Calculated properties

tetragonal Ga2BiSb in #122, face: (0 0 1); a learned potential, on slabs that it relaxed and DFT didn't; mean surface energy of the equilibrium shape, from slabs that a learned potential relaxed and DFT didn't 0.62 J/m²; share of the equilibrium shape on its main form of face, from slabs that a learned potential relaxed and DFT didn't 39 %; flatness of the equilibrium shape, from slabs that a learned potential relaxed and DFT didn't 1; elongation of the equilibrium shape, from slabs that a learned potential relaxed and DFT didn't 1.01; sphericity of the equilibrium shape, from slabs that a learned potential relaxed and DFT didn't 0.96; share of the equilibrium shape on {001}, from slabs that a learned potential relaxed and DFT didn't 0.00 %
tetragonal BaCdBi2 in #139, face: (0 0 1); a learned potential, on slabs that it relaxed and DFT didn't; mean surface energy of the equilibrium shape, from slabs that a learned potential relaxed and DFT didn't 0.55 J/m²; share of the equilibrium shape on its main form of face, from slabs that a learned potential relaxed and DFT didn't 38 %; flatness of the equilibrium shape, from slabs that a learned potential relaxed and DFT didn't 1; elongation of the equilibrium shape, from slabs that a learned potential relaxed and DFT didn't 1.03; sphericity of the equilibrium shape, from slabs that a learned potential relaxed and DFT didn't 0.96; share of the equilibrium shape on {001}, from slabs that a learned potential relaxed and DFT didn't 1 %
Ca2HfO4 in Pbam; a learned potential, on slabs that it relaxed and DFT didn't; mean surface energy of the equilibrium shape, from slabs that a learned potential relaxed and DFT didn't 1.35 J/m²; share of the equilibrium shape on its main form of face, from slabs that a learned potential relaxed and DFT didn't 32 %; flatness of the equilibrium shape, from slabs that a learned potential relaxed and DFT didn't 1.01; elongation of the equilibrium shape, from slabs that a learned potential relaxed and DFT didn't 1.26; sphericity of the equilibrium shape, from slabs that a learned potential relaxed and DFT didn't 0.92
orthorhombic Pm3Si5 in #43; a learned potential, on slabs that it relaxed and DFT didn't; mean surface energy of the equilibrium shape, from slabs that a learned potential relaxed and DFT didn't 1.27 J/m²; share of the equilibrium shape on its main form of face, from slabs that a learned potential relaxed and DFT didn't 35 %; flatness of the equilibrium shape, from slabs that a learned potential relaxed and DFT didn't 1.13; elongation of the equilibrium shape, from slabs that a learned potential relaxed and DFT didn't 1; sphericity of the equilibrium shape, from slabs that a learned potential relaxed and DFT didn't 0.96